Calculated properties

formula & symmetry & method & remark & formation energy referenced to the P-3m1 phases of Rb$_{4}$IrCuC$_{4}$ and Cs$_{4}$IrCuC$_{4}$ [meV atom⁻¹] \\
\hline
CsRb3IrCuC4 & P3m1 & GGA-PBE & doubtful: it includes the strain energy of another functional's geometry & 3.471 \\